Formula, Symmetry, System, Functional, Electron work function [eV]
lanthanum rhodium germanide (LaRhGe), "C2/m, no. 12", "(001)-oriented surface, d_slab = 15.6 Å", HSE06, 2.56